First-principles data

compound & space group & functional & remark & static dielectric constant \\
\hline
Mg3CdSeTe3 & Amm2 & PBEsol & doubtful & 8.7 \\
Au$_3$NaK$_2$C$_6$ & C2/m & PBEsol & - & 9.2 \\
Li$_2$KSbSe$_4$ & I$\bar{4}$2m & PBEsol & doubtful & 9.0 \\
Ca2LaBiO6 & R-3 & PBEsol & - & 16.4 \\
ZnAlGaSiAs4 & I-4 & PBEsol & doubtful & 14.0 \\
Cu4Mo3WO14 & P1 & PBEsol & doubtful: the cell isn't fully relaxed & 19.2 \\
SnAlScZnN$_4$ & Pm & PBEsol & doubtful & 12.4 \\
Rh$_2$As$_2$TeSe & P2$_1$ & PBEsol & doubtful & 29.6 \\
pyrite-type CdSe2 & Pa-3 & PBEsol & doubtful & 19.3 \\
Co$_2$V$_2$SiGe & P$\bar{4}$m2 & PBEsol & doubtful & 43.0 \\
Al$_4$InAs$_3$Sb$_2$ & Imm2 & PBEsol & doubtful & 13.8 \\
Pb$_2$AlNaO$_6$ & R3 & PBEsol & doubtful & 14.8 \\